Computed values

r2SCAN+rVV10 predicts that the reaction S-S + NH3 → S-NH2 + H-S of one molecule with one S-S bond in GeS2 (amorphous) (at one 2.02 Å bond picked as typical, with the attacked S bonded to 1 S and 1 Ge, and the leaving S to 1 S and 1 Ge at an angle of 105° to the bond, with the molecule beside it, before it reacts) (remark: a learned potential made the glass) has a r(S_attacked···S_leaving) of 2.02 Å, a distance from the molecule-derived N to the attacked S site of 4.62 Å, a r(N_mol···H_transferred) of 1.02 Å and a leaving S–transferred H separation of 4.72 Å.